Calculated properties

- dissociation of adsorbed HCOOH into adsorbed COOH and H on N(CH₃)₂-precovered Mo(321) (3.6 N(CH₃)₂ per nm²), A = 1.11 nm²: harmonic transition-state theory on RPBE//rev-vdW-DF2 log10 kf(200 °C) in s⁻¹ 13.0, log10 kf(300 °C) in s⁻¹ 13.1, log10 kf(400 °C) in s⁻¹ 13.1, log10 of the reverse reaction rate per site in s⁻¹ at unit coverages and 300 °C 3.4
- RhCl(CO)* → RhCl* + CO* on Rh(100): harmonic transition-state theory on RPBE//rev-vdW-DF2 log10 kf(200 °C) in s⁻¹ 8.5, log10 kf(300 °C) in s⁻¹ 9.3, log10 kf(400 °C) in s⁻¹ 9.8, log10 of the reverse reaction rate per site in s⁻¹ at unit coverages and 300 °C 8.2